Computed values

W solute at the Σ7(0001) twist GB in hcp Ru, solute in place of Ru, solute density per area 2.26 nm⁻² by LAK + Landauer transport (remark: the same calculation in r2SCAN missed its lab check on pure metals' clean boundaries; may not be converged) => specific resistance added to the clean boundary's 0.068 fΩ m², specific resistance 0.701 fΩ m², mean electron reflection probability 54.3 %, Landauer conductance per area 0.7746 ×10¹⁵ S/m²
Cl on the Ru site at the Σ3 (112)[1-10] symmetric tilt grain boundary of CsCl-type RuAl, 4.59 solutes per nm² of boundary by r²SCAN + Landauer transport (remark: this method missed its lab check on pure metals' clean boundaries; may not be converged) => specific resistance added to the clean boundary's 2.44 fΩ m², specific resistance 3.10 fΩ m², mean electron reflection probability 80.9 %, Landauer conductance per area 0.2612 ×10¹⁵ S/m²